Crystal, Case, Theory, Remark, ¹¹⁵In quadrupolar coupling constant C_Q [MHz]
"InGaZnO₄ (amorphous, low density, 4.75 g/cm³)", "In atom (bonded to 6 O at 2.15 to 2.32 Å), defect-free, quenched sample 7", r²SCAN with semicore states, "such values missed their lab check, which had only other elements; a learned potential made the glass", -173